DFT results

RhCoP (P4/nmm, no. 129) | SOGGA | density of electronic states g(E) within roughly 0.4 eV on either side of the Fermi level: 0.870 states/eV per atom
Y3Pt2Zn9 (C2/m, no. 12), neutral Vac_Zn defect (9-fold site), 28-atom host supercell | DFT (PBEsol) (remark: doubtful: it relaxed to a cell whose proportions differ from the given one's by over 8%) | density of electronic states g(E) within roughly 0.4 eV on either side of the Fermi level: 0.510 states/eV per atom
ZrHg (P4/mmm, no. 123), Ti_Zr defect, on 1 of 16 sublattice sites | DFT (PBEsol) (remark: doubtful) | density of electronic states g(E) within roughly 0.4 eV on either side of the Fermi level: 0.931 states/eV per atom | spin polarization P close to the Fermi level: 0.19 % | net spin magnetisation per cell: 0.566 μB
Ba5Mg4In4 (P-1, no. 2), neutral Vac_Ba defect (4-fold site), 26-atom host supercell | vdW-DF-cx | density of electronic states g(E) within roughly 0.4 eV on either side of the Fermi level: 0.780 states/eV per atom
Co21Ga2B6 (Fm-3m, no. 225), Ni_Co defect (next to 2 B), on 1 of 21 sublattice sites | HISS (remark: doubtful: the cells may be in different spin or electronic states, so their differences needn't come from the stated change) | density of electronic states g(E) within roughly 0.4 eV on either side of the Fermi level: 0.166 states/eV per atom | spin polarization P close to the Fermi level: -4.74 % | net spin magnetisation per cell: 34.89 μB | maximum site-projected spin moment: 2.097 μB
Hf2Ta3Nb2C7 (R-3m), Si substituting for C (next to 3 Nb and 3 Ta), 4.76% Si | DFT (PBEsol) | density of electronic states g(E) within roughly 0.4 eV on either side of the Fermi level: 0.313 states/eV per atom
Zr3CuAl3Si2 (P31m, no. 157), Pb_Al defect, on 1 of 9 sublattice sites | r2SCAN+SOC | density of electronic states g(E) within roughly 0.4 eV on either side of the Fermi level: 0.384 states/eV per atom
Li7Mn5O12 (P2/m, no. 10), Cr_Mn defect (site 1 of 3), on 1 of 10 sublattice sites | DFT (PBEsol) | density of electronic states g(E) within roughly 0.4 eV on either side of the Fermi level: 0.277 states/eV per atom | spin polarization P close to the Fermi level: -93.99 % | net spin magnetisation per cell: 25 μB | maximum site-projected spin moment: 2.369 μB